Computed values

We ran r2SCAN meta-GGA on the (010) surface of HoCoNi2Be2 [Cmmm] and found that its surface energy is 2.2 J/m2.

When the (001) face of InSnTe2 [P4/mmm] is calculated with r2SCAN meta-GGA, the surface energy is 0.2 J/m2.

We ran r2SCAN meta-GGA on the (011) face of NbW9 [P-1] and found that its surface energy is 3.8 J/m2.

When the (115) face of V5B6 [Amm2] is calculated with r2SCAN meta-GGA, the surface energy is 3.5 J/m2.

When the (10-1) face of Cd3GeO5 [P21] is calculated with r2SCAN meta-GGA, the surface energy is 0.8 J/m2.

When the (110) surface of LaYScAlO6 [P42] is calculated with r2SCAN meta-GGA, the surface energy is 1.4 J/m2.

We ran r2SCAN meta-GGA on the (01-12) face of InSn2ON3 [R-3m] (remark: may be polar) and found that its surface energy is 1.6 J/m2.

We ran r2SCAN meta-GGA on the (114) surface of T2-Ta5SiB2 [I4/mcm] and found that its surface energy is 3.2 J/m2.

We ran r2SCAN meta-GGA on the (001) face of TaNiB [Pnma] (no spin) and found that its surface energy is 3.5 J/m2.

When the (211) surface of ZrReSi [P4122] is calculated with r2SCAN meta-GGA, the surface energy is 2.1 J/m2.